Simulation summary

With r2SCAN, we obtain for an O atom (bonded to 2 In and 2 Zn; 3.31 Å from the defect) at interstitial H (charge -1; as H on metal; nearest metals Ga at 1.6 Å, In at 2.1 Å, Zn at 2.6 Å, Zn at 3.2 Å and Zn at 3.3 Å) in amorphous InGaZnO4 quenched at 3 K/ps (remark: such values missed their lab check; a learned potential made the glass; usually not the lowest form at this charge; includes a lasting rearrangement of the glass) a NQCC C_Q for ¹⁷O of 3.11 MHz and an asymmetry parameter η of the electric field gradient tensor of 0.67. Calculations on Al_Zr antisite paired with an Zr interstitial in hexagonal Zr4Al3 in P6/mmm (lowest-energy structure identified) with RPBE + dilute-defect thermodynamics (remark: not checked against measurements) yield an apparent activation energy of defect formation at 300 °C in the perfectly stoichiometric compound of 4.12 eV, an E_f^eff (300 °C, 0.2 at.% excess Al) of 3.31 eV and an E_f^eff (300 °C, 0.2 at.% excess Zr) of 4.93 eV.